Computed values

Crystal & Space group & System & Theory & Remark & Total magnetic moment per atom [μ_B/atom] \\
\hline
Fe₃Al₄ intermetallic & I4/mmm, #139 & - & HISS & - & 0.94 \\
ScZrRuFe intermetallic & F4̄3m, #216 & (110) face, film 8.9 angstroms in thickness & HSE03 & - & 0.48 \\
magnesium tin iron fluoride (MgSnFeF₆) & C2, #5 & - & r2SCAN+rVV10 & - & 0.44 \\
FeCo₃Pd₂ intermetallic & P3̄m1, #164 & (101̄0) face, film 9.0 angstroms in thickness & PBEsol & - & 1.45 \\
scandium iron silicide (ScFeSi) & P4/nmm, #129 & (100) face, film 7.8 angstroms in thickness & HSE06 & - & 0.41 \\
titanium manganese selenide (Ti₄MnSe₈) & F4̄3m, #216 & - & r2SCAN & - & 0.54 \\
VPt2SSe5 & Cm & sheet, 1 layer & r2SCAN & - & 0.11 \\
MnBiSe2Br & - & (001) film, about 13 Å thick, with As for the outermost Bi & LDA & - & 0.96 \\
U2O2Te & I4/mmm & (101) surface, 11.1 Å film & PBEsol & - & 1.19 \\
CoAu₈ intermetallic & I4/mmm, #139 & (100) face, film 13.0 angstroms in thickness & r2SCAN & not the ground state & 0.24 \\
iron boride (FeB₄) & P6₃/mmc, #194 & (101̄0) face, film 7.4 angstroms in thickness & HSE06 & - & 0.25 \\
calcium manganese iridium germanide (CaMnIrGe₂) & I4̄m2, #119 & (100) face, film 4.0 angstroms in thickness & PBEsol & - & 0.73 \\
tungsten molybdenum vanadium oxide (W₂MoVO₈) & Cmmm, #65 & - & HSE06 & - & 0.25 \\
CoPd₂Ni₄ intermetallic & R3m, #160 & - & r2SCAN & - & 0.84 \\
Rb2ReCl6 & Fm-3m & (111) surface, 23.0 Å film & r2SCAN+D3(BJ) & not the ground state & 0.33 \\
RbNdO2 & R-3m & (11-20) surface, 3.6 Å film & PBEsol & - & 0.75 \\